MgZn3O4 (P3m1), (11-20) surface, 4.9 Å film / vdW-DF-C09 / electron affinity 3.78 eV
CuAlTe2 (I-42d), (110) surface, 8.6 Å film / DFT (PBEsol) / electron affinity 4.07 eV